1. NiAs-type aluminum arsenide: DFT (r2SCAN) mean on site force constant (Al) 85 N/m, mean on site force constant (As) 122 N/m
2. InV2O6 (indium vanadium oxide) (space group #2): r2SCAN+U mean on site force constant (In) 205 N/m, mean on site force constant (V) 488 N/m, mean on site force constant (O) 230 N/m
3. Ba3SrF8 (space group I4/mmm): DFT (r2SCAN) mean on site force constant (Ba) 121 N/m, mean on site force constant (Sr) 109 N/m, mean on site force constant (F) 60 N/m
4. NiTi2O5 (nickel titanium oxide) (space group #63): r2SCAN+U mean on site force constant (Ni) 182 N/m, mean on site force constant (Ti) 354 N/m, mean on site force constant (O) 218 N/m
5. La3FeGaS7 (space group P63): DFT (r2SCAN) mean on site force constant (La) 110 N/m, mean on site force constant (Fe) 64 N/m, mean on site force constant (Ga) 191 N/m, mean on site force constant (S) 108 N/m
6. Ba7Br2Cl12 (space group #174): r2SCAN+rVV10 mean on site force constant (Ba) 74 N/m, mean on site force constant (Br) 17 N/m, mean on site force constant (Cl) 54 N/m
7. Ga3Sr3SbSi2O14 (space group #150): DFT (r2SCAN) mean on site force constant (Sr) 108 N/m, mean on site force constant (Ga) 371 N/m, mean on site force constant (Sb) 631 N/m, mean on site force constant (Si) 741 N/m, mean on site force constant (O) 276 N/m
8. strontium gallium tantalate (space group #87): DFT (r2SCAN) mean on site force constant (Sr) 104 N/m, mean on site force constant (Ga) 263 N/m, mean on site force constant (Ta) 540 N/m, mean on site force constant (O) 203 N/m
9. Ga2GeO4 (space group Ama2): DFT (r2SCAN) mean on site force constant (Ga) 370 N/m, mean on site force constant (Ge) 198 N/m, mean on site force constant (O) 246 N/m
10. indium germanate (space group #227): DFT (r2SCAN) mean on site force constant (In) 210 N/m, mean on site force constant (Ge) 436 N/m, mean on site force constant (O) 253 N/m
11. KAg3MnC6N6 (space group #149): DFT (r2SCAN) mean on site force constant (K) 38 N/m, mean on site force constant (Ag) 127 N/m, mean on site force constant (Mn) 108 N/m, mean on site force constant (C) 685 N/m, mean on site force constant (N) 643 N/m
12. Gd3YO6 (gadolinium yttrium oxide) (space group #148): DFT (r2SCAN) mean on site force constant (Gd) 235 N/m, mean on site force constant (Y) 258 N/m, mean on site force constant (O) 153 N/m
13. bismuth selenite (space group #14): DFT (r2SCAN) mean on site force constant (Bi) 157 N/m, mean on site force constant (Se) 533 N/m, mean on site force constant (O) 206 N/m
14. LaNiO3 (space group R-3c): r2SCAN+U mean on site force constant (La) 157 N/m, mean on site force constant (Ni) 344 N/m, mean on site force constant (O) 132 N/m
15. RbI2 (rubidium iodide) (space group #139): r2SCAN+rVV10 mean on site force constant (Rb) 23 N/m, mean on site force constant (I) 38 N/m
16. andradite garnet Fe2Ca3Si3O12: r2SCAN+U mean on site force constant (Ca) 150 N/m, mean on site force constant (Fe) 253 N/m, mean on site force constant (Si) 673 N/m, mean on site force constant (O) 275 N/m
17. LiGdSe2 (lithium gadolinium selenide) (space group #166): DFT (r2SCAN) mean on site force constant (Li) 13 N/m, mean on site force constant (Gd) 124 N/m, mean on site force constant (Se) 86 N/m
18. potassium trithionate (space group #62): DFT (r2SCAN) mean on site force constant (K) 33 N/m, mean on site force constant (S) 809 N/m, mean on site force constant (O) 365 N/m
19. LaV3O9 (lanthanum vanadium oxide) (space group #11): DFT (r2SCAN) mean on site force constant (La) 145 N/m, mean on site force constant (V) 710 N/m, mean on site force constant (O) 255 N/m
20. Mn2Hf3S8 (space group C2/m): DFT (r2SCAN) mean on site force constant (Mn) 80 N/m, mean on site force constant (Hf) 178 N/m, mean on site force constant (S) 128 N/m
21. PtSnSe (platinum tin selenide) (space group #29): DFT (r2SCAN) mean on site force constant (Pt) 206 N/m, mean on site force constant (Sn) 177 N/m, mean on site force constant (Se) 150 N/m
22. Bi6CoO8(SO4)2 (space group C2): r2SCAN+U mean on site force constant (Bi) 214 N/m, mean on site force constant (Co) 181 N/m, mean on site force constant (S) 1164 N/m, mean on site force constant (O) 250 N/m
23. YCoF5 (yttrium cobalt fluoride) (space group #15): r2SCAN+U mean on site force constant (Y) 272 N/m, mean on site force constant (Co) 221 N/m, mean on site force constant (F) 109 N/m
24. LaInTeO6 (space group P-31c): DFT (r2SCAN) mean on site force constant (La) 147 N/m, mean on site force constant (In) 292 N/m, mean on site force constant (Te) 733 N/m, mean on site force constant (O) 209 N/m